First-principles data

monoclinic KH₄F₅ [C2/m, no. 12] by r²SCAN+rVV10 → ΔEf -2.00 eV per atom
hexagonal yttrium trifluoride [P6₃cm, no. 185] by r²SCAN0 → calculated lowest direct bandgap 11.53 eV, mass density 5.36 g/cm³, energy relative to competing phases 28 meV per atom; vs measured: YF3 (orthorhombic YF3 type, Pnma): density 5.069 g/cm³ (X-ray density, X-ray diffraction)
hexagonal LiYTl [P6̄2m, no. 189] by r2SCAN → ΔEf -0.41 eV per atom
MgNiSiO4 [Imma] by r²SCAN+U → K0 208 GPa
orthorhombic cadmium germanium nitride [Pca2₁, no. 29] by r2SCAN → ΔEf -0.10 eV per atom
hexagonal molybdenum monophosphide by r2SCAN → shear modulus μ 146 GPa, Young's modulus (Y) 362 GPa
CeLuO3 [Pnma] by r2SCAN → volume 14.4 Å³ per atom
TaIr3 [P63/mmc] by r2SCAN → ΔEf -0.74 eV per atom
orthorhombic Rh₃Pt₂Ge₃ [Pbam, no. 55] by r2SCAN → volume 14.9 Å³ per atom
RbYO2 [P63/mmc] by HSE06 → calculated electronic band gap 5.38 eV
triclinic Ba₂Ni₃F₁₅ [P1, no. 1] by r²SCAN+U (remark: the magnetic order is undecided) → site magnetic moment (max.) 0.93 μ_B, μ_0M_s 0.04 T, FM stabilisation energy against the most favourable competing order 0.0 meV per magnetic atom
rhombohedral tribarium dinitride [R3̄c, no. 167] by r²SCAN+rVV10 → volume 26.0 Å³ per atom